First-principles data

Al2GaP2As (Immm), at 10 GPa
functional: PET-OMat-S (machine-learned potential)
volume: 15.9 Å³ per atom

LaFeSnN (P4/nmm), ferromagnetic (110) planes stacked antiferromagnetically
functional: DFT (r2SCAN)
volume: 18.8 Å³ per atom